Simulation summary

At the DFT-r2SCAN level, Cu3Al4SbSe6 [#146] shows an atomic volume of 22.6 Å³ per atom.